Relaxed structures from a DFT study of B on Al's site at the Al core of the perfect 60° dislocation in AlAs (F-43m)

They can include metastable forms and reference structures, such as a clean host or a free molecule. Learned potentials proposed many of the starting structures, and made any amorphous part.

The defect in the dipole's cell (Al287As288B, charge -1, net moment 1 μB), relaxed in r2SCAN:
576
Lattice="18.933 -19.7561 -0.9002 22.6942 19.7561 0.4501 0 0 16.0645" pbc="T T T"
As 24.896 -0.416 -0.224
Al 27.149 0.497 -0.247
As 23.035 -3.696 -0.013
Al 18.334 -2.872 -0.026
Al 25.348 -2.857 -0.004
As 20.887 -6.987 0.147
Al 23.197 -6.161 0.12
As 16.093 -3.747 0.069
As 20.657 -16.874 0.204
Al 23.033 -16.039 0.203
As 23.202 -13.568 0.228
Al 25.563 -12.771 0.239
As 25.621 -10.276 0.213
Al 20.94 -9.452 0.212
Al 27.964 -9.434 0.247
As 27.975 -6.913 0.178
Al 16.266 -6.192 0.218
Al 30.314 -5.98 0.237
As 30.355 -3.419 0.157
Al 16.13 -16.054 0.265
As 16.282 -13.599 0.326
Al 18.587 -12.749 0.263
As 18.633 -10.29 0.263
Al 14.067 -9.497 0.388
As 14.01 -7.068 0.395
Al 11.623 -3.016 0.424
As 11.117 -0.635 0.353
As 11.782 -10.317 0.516
Al 32.869 -2.675 0.489
Al 9.461 -6.386 0.625
As 40.459 -0.434 0.588
As 7.142 -7.075 0.735
Al 35.908 0.455 0.666
As 9.45 -4 0.754
As 36.52 2.856 0.773
Al 5.165 -2.845 0.887
As 33.461 -0.213 0.889
Al 34.489 7.026 0.903
Al 1.205 0.447 1.041
Al 32.203 3.912 0.96
As 32.181 6.315 1.025
As 5.744 -0.429 1.079
Al 8.185 0.338 1.081
As 8.854 2.757 1.131
Al 29.848 10.265 1.115
As 29.962 3.063 1.158
Al 11.359 3.465 1.248
As 11.332 6.014 1.229
Al 27.594 7.059 1.216
As 13.673 9.462 1.238
As 27.546 9.488 1.221
As 25.333 6.182 1.316
Al 13.664 6.94 1.297
As 20.681 9.45 1.331
Al 16.019 10.29 1.303
Al 22.989 10.29 1.306
As 23.047 12.75 1.33
As 16.086 12.779 1.298
Al 18.448 13.577 1.343
Al 25.352 13.613 1.29
As 16.252 2.846 1.429
Al 25.485 3.734 1.391
As 18.411 6.158 1.371
Al 20.723 6.986 1.366
As 18.651 16.042 1.394
As 25.535 16.066 1.368
Al 21.027 16.885 1.407
As 14.417 -0.526 1.527
As 23.235 2.858 1.479
Al 18.564 3.689 1.463
Al 16.662 0.392 1.632
As 21.381 -0.434 1.726
Al 23.654 0.42 1.727
As 28.499 -0.309 1.805
As 19.522 -3.713 2.004
As 26.635 -3.633 2.044
Al 21.805 -2.875 1.967
As 24.41 -6.967 2.142
Al 19.703 -6.171 2.147
Al 14.916 -2.916 2.057
Al 28.982 -2.746 2.108
Al 30.598 0.919 2.109
Al 19.546 -16.036 2.222
Al 22.052 -12.74 2.237
As 22.109 -10.27 2.221
Al 24.44 -9.447 2.212
As 17.42 -7.021 2.225
Al 26.739 -6.118 2.164
As 17.215 -16.904 2.259
As 19.723 -13.575 2.262
Al 15.159 -12.778 2.348
As 29.124 -10.321 2.271
Al 17.479 -9.475 2.276
As 31.483 -6.886 2.27
As 15.192 -10.331 2.38
Al 12.861 -6.273 2.42
Al 33.863 -6.125 2.4
As 12.739 -3.853 2.414
As 34.035 -3.646 2.443
Al 10.629 -9.55 2.545
Al 36.47 -2.862 2.509
As 10.603 -7.144 2.608
As 37.032 -0.44 2.616
Al 39.4 0.421 2.613
B 32.65 0.757 2.697
Al 6.053 -6.222 2.763
Al 8.446 -3.109 2.799
Al 35.459 3.701 2.801
As 6.132 -3.786 2.871
As 33.179 2.821 2.893
As 35.555 6.145 2.889
As 2.291 -0.408 3.044
Al 31.031 7.079 3.049
As 9.012 -0.735 3.105
Al 4.673 0.441 3.082
As 5.24 2.872 3.108
Al 7.675 3.628 3.135
As 30.998 9.491 3.103
Al 28.822 3.843 3.212
As 7.787 6.122 3.153
As 28.748 6.268 3.203
Al 10.161 6.907 3.219
Al 12.509 10.34 3.229
Al 26.41 10.319 3.232
As 12.665 2.733 3.288
As 14.885 6.135 3.327
Al 24.178 7.004 3.327
As 17.191 9.455 3.32
As 24.126 9.458 3.306
Al 19.524 10.275 3.339
As 19.593 12.742 3.348
As 26.439 12.757 3.281
Al 21.923 13.582 3.345
Al 13.133 0.266 3.436
As 26.627 2.89 3.4
Al 14.993 3.646 3.399
As 21.891 6.161 3.378
Al 17.216 6.975 3.366
As 22.13 16.041 3.405
Al 24.468 16.917 3.39
As 19.774 2.862 3.492
Al 22.059 3.702 3.469
As 17.888 -0.44 3.683
Al 20.161 0.413 3.69
Al 27.139 0.484 3.72
As 24.883 -0.423 3.759
As 23.031 -3.7 4.003
Al 18.331 -2.874 3.989
Al 25.344 -2.86 4.014
Al 23.195 -6.165 4.136
As 16.09 -3.751 4.083
As 20.664 -16.874 4.221
Al 23.037 -16.039 4.219
As 23.203 -13.568 4.244
As 25.621 -10.278 4.228
Al 20.938 -9.454 4.227
As 20.885 -6.99 4.162
As 27.974 -6.916 4.194
Al 16.263 -6.196 4.233
As 30.356 -3.432 4.164
Al 16.121 -16.058 4.276
As 16.281 -13.603 4.341
Al 18.585 -12.751 4.275
Al 25.564 -12.772 4.255
As 18.632 -10.292 4.278
Al 27.964 -9.435 4.262
Al 30.312 -5.985 4.251
Al 14.059 -9.506 4.402
As 14.006 -7.075 4.409
Al 11.624 -3.014 4.44
Al 32.872 -2.683 4.391
As 11.118 -0.633 4.37
As 33.444 -0.223 4.4
As 11.774 -10.334 4.528
Al 9.461 -6.382 4.64
As 40.488 -0.44 4.606
Al 35.903 0.44 4.591
As 7.141 -7.067 4.749
As 9.45 -3.997 4.77
As 36.509 2.847 4.794
Al 5.163 -2.845 4.903
Al 32.167 3.827 4.946
Al 34.468 7.003 4.915
As 32.168 6.253 5.008
As 5.738 -0.428 5.096
Al 8.181 0.338 5.098
Al 1.222 0.446 5.06
As 8.853 2.757 5.148
Al 29.844 10.275 5.126
As 29.924 3.002 5.205
As 11.331 6.014 5.246
Al 27.577 7.087 5.201
As 27.538 9.51 5.221
Al 11.359 3.465 5.265
As 25.329 6.176 5.326
Al 13.664 6.94 5.315
As 13.673 9.462 5.256
As 20.682 9.451 5.348
Al 16.02 10.286 5.322
Al 22.991 10.291 5.321
As 16.089 12.774 5.313
As 23.045 12.751 5.347
Al 25.352 13.61 5.307
As 16.253 2.846 5.445
Al 25.481 3.723 5.409
As 18.412 6.159 5.388
Al 20.725 6.986 5.383
Al 18.451 13.573 5.358
As 18.659 16.035 5.412
As 25.533 16.065 5.386
Al 21.033 16.883 5.423
As 14.418 -0.525 5.544
As 23.226 2.859 5.489
Al 18.565 3.69 5.478
Al 16.663 0.392 5.648
As 21.37 -0.435 5.73
Al 23.641 0.419 5.719
As 28.27 -0.396 5.782
As 19.52 -3.712 6.019
Al 21.802 -2.875 5.981
As 26.62 -3.664 6.062
Al 14.917 -2.915 6.072
Al 28.966 -2.763 6.109
Al 19.544 -16.038 6.235
As 22.104 -10.275 6.236
Al 24.434 -9.457 6.227
As 17.423 -7.014 6.241
As 24.399 -6.981 6.158
Al 19.704 -6.168 6.163
Al 26.726 -6.137 6.182
As 17.213 -16.905 6.268
As 19.72 -13.577 6.276
Al 22.049 -12.744 6.252
As 29.126 -10.318 6.287
Al 17.487 -9.465 6.291
As 31.483 -6.876 6.287
Al 15.182 -12.751 6.364
As 15.202 -10.31 6.396
Al 12.863 -6.272 6.434
Al 33.859 -6.092 6.395
As 12.74 -3.852 6.428
As 34.023 -3.597 6.411
Al 36.466 -2.853 6.515
Al 30.183 0.886 6.467
Al 10.63 -9.547 6.556
As 10.605 -7.142 6.621
As 37.016 -0.434 6.579
Al 39.389 0.422 6.603
Al 32.703 0.657 6.648
Al 6.053 -6.22 6.78
Al 8.446 -3.108 6.816
Al 35.499 3.765 6.825
As 6.132 -3.785 6.888
As 35.586 6.196 6.906
As 33.213 3.036 6.958
Al 31.028 7.074 7.033
As 9.012 -0.734 7.122
As 2.289 -0.409 7.071
Al 4.671 0.44 7.103
As 5.24 2.871 7.127
As 31.002 9.491 7.103
Al 7.675 3.629 7.153
Al 28.783 3.944 7.168
As 7.787 6.123 7.17
As 28.719 6.35 7.196
Al 10.162 6.909 7.235
Al 12.51 10.347 7.246
As 12.666 2.733 7.305
As 14.886 6.135 7.344
Al 24.182 7.005 7.339
As 17.193 9.457 7.34
As 24.127 9.459 7.322
Al 26.413 10.315 7.25
As 26.44 12.755 7.299
As 26.628 2.878 7.408
Al 14.995 3.646 7.416
As 21.895 6.161 7.395
Al 17.218 6.976 7.385
Al 19.526 10.276 7.357
As 19.591 12.744 7.369
Al 21.922 13.582 7.365
As 22.127 16.042 7.428
Al 24.466 16.916 7.41
Al 13.134 0.267 7.453
As 19.774 2.863 7.509
Al 22.059 3.701 7.485
As 17.893 -0.437 7.7
Al 20.166 0.415 7.706
Al 27.04 0.436 7.732
As 24.793 -0.437 7.777
As 23.021 -3.71 8.018
Al 18.334 -2.871 8.006
Al 25.33 -2.863 8.024
As 16.092 -3.745 8.1
As 20.657 -16.875 8.237
Al 23.032 -16.04 8.236
As 25.621 -10.279 8.245
Al 20.938 -9.456 8.243
As 20.881 -6.994 8.179
As 27.975 -6.916 8.211
Al 16.268 -6.189 8.249
Al 23.19 -6.171 8.152
As 30.367 -3.411 8.18
Al 16.131 -16.056 8.292
As 23.201 -13.569 8.26
Al 18.589 -12.751 8.292
Al 25.562 -12.772 8.271
As 18.632 -10.292 8.294
Al 27.964 -9.435 8.279
Al 30.312 -5.972 8.269
As 16.288 -13.6 8.356
Al 14.069 -9.49 8.419
As 14.011 -7.062 8.426
Al 32.926 -2.745 8.445
As 11.118 -0.633 8.386
As 11.784 -10.304 8.545
Al 11.625 -3.014 8.455
As 33.694 -0.39 8.616
As 40.448 -0.429 8.626
Al 36.026 0.415 8.634
Al 9.463 -6.383 8.655
As 7.144 -7.072 8.762
As 9.452 -3.998 8.785
As 36.528 2.845 8.805
Al 5.163 -2.847 8.922
Al 34.485 7.039 8.93
Al 32.155 3.955 8.985
As 32.169 6.356 9.034
As 5.738 -0.43 9.116
Al 8.181 0.338 9.115
Al 1.198 0.446 9.078
Al 29.85 10.268 9.136
As 8.853 2.757 9.164
As 29.872 3.239 9.186
Al 27.581 7.088 9.236
As 27.541 9.511 9.247
Al 30.317 0.856 9.296
Al 11.36 3.466 9.281
As 11.332 6.015 9.262
As 25.331 6.18 9.343
Al 13.664 6.943 9.33
As 13.673 9.465 9.272
Al 16.016 10.303 9.333
Al 22.993 10.29 9.339
As 16.076 12.798 9.323
Al 25.353 13.608 9.325
Al 25.477 3.729 9.401
As 18.414 6.161 9.407
Al 20.728 6.987 9.4
As 20.683 9.452 9.366
As 23.046 12.751 9.365
Al 18.442 13.583 9.375
As 18.642 16.048 9.429
As 25.532 16.063 9.405
Al 21.02 16.89 9.441
As 16.257 2.848 9.463
As 23.226 2.86 9.508
Al 18.568 3.691 9.497
As 14.422 -0.522 9.561
Al 16.669 0.395 9.666
As 21.359 -0.437 9.761
As 28.264 -0.343 9.776
Al 23.625 0.42 9.755
As 19.52 -3.713 10.037
Al 21.801 -2.876 9.998
As 26.621 -3.651 10.07
Al 14.919 -2.912 10.089
Al 28.955 -2.72 10.104
Al 24.436 -9.454 10.244
As 24.403 -6.976 10.174
Al 19.705 -6.169 10.179
Al 26.729 -6.127 10.195
As 17.215 -16.904 10.29
Al 19.544 -16.037 10.255
As 19.723 -13.576 10.294
Al 22.051 -12.742 10.269
As 22.106 -10.274 10.253
As 29.124 -10.321 10.304
Al 17.489 -9.464 10.307
As 17.423 -7.013 10.257
As 31.479 -6.88 10.303
Al 15.183 -12.75 10.377
As 15.204 -10.309 10.412
Al 33.858 -6.116 10.44
As 12.741 -3.847 10.446
Al 12.865 -6.267 10.451
As 34.02 -3.638 10.489
Al 36.456 -2.858 10.546
Al 10.632 -9.539 10.575
As 10.606 -7.135 10.64
Al 32.539 0.675 10.563
As 37.019 -0.439 10.672
Al 39.387 0.422 10.659
Al 6.057 -6.226 10.796
Al 8.448 -3.11 10.831
Al 35.489 3.765 10.823
As 6.135 -3.79 10.904
As 33.206 3.023 10.932
As 35.586 6.196 10.914
As 9.014 -0.735 11.137
As 2.275 -0.407 11.086
Al 4.663 0.44 11.118
As 5.236 2.87 11.143
Al 31.024 7.103 11.07
As 30.999 9.513 11.131
Al 7.673 3.628 11.168
Al 28.763 3.929 11.217
As 7.785 6.122 11.186
As 28.726 6.34 11.241
As 12.667 2.735 11.321
Al 10.16 6.907 11.251
As 24.131 9.457 11.34
Al 12.507 10.345 11.261
Al 26.417 10.314 11.275
As 26.443 12.753 11.318
As 26.602 2.913 11.434
Al 14.996 3.648 11.432
As 14.886 6.138 11.36
As 21.898 6.161 11.414
Al 17.216 6.985 11.399
Al 24.186 7.003 11.359
As 17.187 9.469 11.354
Al 19.523 10.281 11.372
As 19.586 12.75 11.383
Al 21.919 13.585 11.38
As 22.12 16.046 11.443
Al 24.461 16.916 11.425
Al 13.135 0.268 11.469
As 19.78 2.864 11.53
Al 22.066 3.703 11.506
As 17.894 -0.436 11.724
Al 20.168 0.416 11.736
Al 27.082 0.507 11.731
As 24.846 -0.421 11.799
As 23.029 -3.701 12.035
Al 18.334 -2.871 12.023
Al 25.34 -2.855 12.037
As 16.093 -3.745 12.117
As 20.885 -6.99 12.195
As 27.972 -6.917 12.225
Al 23.195 -6.165 12.167
As 30.345 -3.417 12.186
As 20.657 -16.875 12.256
Al 16.119 -16.058 12.306
Al 23.032 -16.04 12.253
As 23.201 -13.569 12.277
Al 18.588 -12.751 12.308
Al 25.562 -12.772 12.288
As 18.634 -10.291 12.31
As 25.62 -10.279 12.261
Al 20.94 -9.454 12.259
Al 27.963 -9.436 12.295
Al 16.267 -6.19 12.266
Al 30.306 -5.975 12.282
As 16.285 -13.601 12.371
Al 14.068 -9.493 12.434
As 14.011 -7.064 12.443
As 11.119 -0.632 12.403
Al 11.625 -3.012 12.473
Al 32.872 -2.722 12.483
As 11.783 -10.311 12.561
Al 9.463 -6.382 12.674
As 40.452 -0.433 12.666
As 33.457 -0.303 12.666
Al 35.883 0.441 12.655
As 7.144 -7.069 12.785
As 9.452 -3.997 12.803
As 36.506 2.85 12.814
Al 5.164 -2.848 12.935
Al 34.486 7.031 12.942
Al 32.188 3.925 12.971
As 32.171 6.33 13.049
As 5.738 -0.431 13.127
Al 8.181 0.337 13.129
Al 1.2 0.447 13.104
As 8.853 2.757 13.18
As 29.925 3.131 13.174
Al 29.85 10.272 13.167
Al 11.359 3.466 13.297
As 11.331 6.015 13.278
Al 13.664 6.943 13.346
Al 27.587 7.086 13.269
As 13.673 9.465 13.288
As 27.544 9.508 13.275
Al 25.354 13.608 13.341
Al 25.479 3.737 13.446
As 18.413 6.161 13.419
As 25.334 6.186 13.371
Al 20.726 6.988 13.415
As 20.683 9.453 13.379
Al 16.016 10.3 13.36
Al 22.993 10.29 13.353
As 16.077 12.794 13.364
As 23.046 12.751 13.377
Al 18.443 13.581 13.397
As 25.534 16.063 13.418
As 16.256 2.848 13.479
As 23.233 2.86 13.535
Al 18.567 3.692 13.512
As 18.64 16.045 13.456
Al 21.018 16.887 13.462
As 14.419 -0.524 13.577
Al 16.664 0.394 13.684
As 21.39 -0.43 13.783
As 28.273 -0.366 13.799
Al 23.667 0.425 13.781
Al 21.807 -2.872 14.015
As 19.525 -3.708 14.053
As 26.626 -3.65 14.089
Al 14.918 -2.914 14.106
Al 28.973 -2.756 14.14
Al 30.25 0.927 14.07
As 24.404 -6.974 14.191
Al 19.708 -6.165 14.196
Al 26.732 -6.128 14.211
As 17.202 -16.905 14.304
Al 19.537 -16.039 14.27
As 19.718 -13.577 14.311
Al 22.048 -12.742 14.285
As 22.106 -10.273 14.27
As 29.125 -10.317 14.32
Al 17.491 -9.461 14.323
Al 24.436 -9.452 14.26
As 17.426 -7.011 14.274
As 31.481 -6.873 14.318
Al 15.188 -12.745 14.393
As 15.206 -10.305 14.428
Al 12.863 -6.271 14.468
Al 33.852 -6.085 14.468
As 12.74 -3.852 14.463
As 33.999 -3.582 14.528
Al 10.633 -9.547 14.593
Al 36.445 -2.85 14.565
As 10.605 -7.142 14.657
As 36.934 -0.42 14.68
Al 39.341 0.426 14.67
Al 6.054 -6.223 14.815
Al 8.446 -3.11 14.848
Al 32.635 0.71 14.827
Al 35.517 3.78 14.846
As 6.133 -3.787 14.92
As 35.591 6.208 14.934
As 33.228 3.071 14.963
As 2.291 -0.409 15.099
Al 4.673 0.44 15.133
Al 31.043 7.076 15.095
As 9.012 -0.736 15.152
As 5.239 2.872 15.158
Al 7.675 3.629 15.184
Al 28.823 3.885 15.231
As 7.787 6.123 15.202
As 31.004 9.49 15.152
As 12.665 2.733 15.337
As 28.75 6.298 15.257
Al 10.161 6.91 15.268
Al 12.51 10.348 15.277
Al 26.415 10.313 15.296
As 26.442 12.753 15.336
Al 14.993 3.646 15.448
As 14.885 6.135 15.375
As 21.894 6.161 15.429
Al 17.216 6.975 15.414
Al 24.18 7.008 15.378
As 17.192 9.455 15.369
As 24.127 9.461 15.357
Al 19.525 10.276 15.387
As 19.592 12.743 15.398
Al 21.923 13.581 15.394
Al 24.466 16.916 15.439
Al 13.132 0.266 15.485
As 19.776 2.863 15.544
As 26.642 2.901 15.457
Al 22.061 3.703 15.524
As 22.128 16.04 15.456
As 17.895 -0.437 15.736
Al 20.169 0.415 15.746
